Calculated properties

Si(001)-(2×1)-H surface, reaction SiHCl(g) + H* → SiH2Cl* (insertion in a surface bond) at a surface Ge atom next to Ge, 2.36 nm² surface cell
functional: ωB97M-V//r2SCAN+rVV10 with a CCSD(T) cluster correction
remark: not checked against measurements
adsorption energy before reaction (negative if bound): -0.70 eV
E(product) − E(separated reactants): -2.52 eV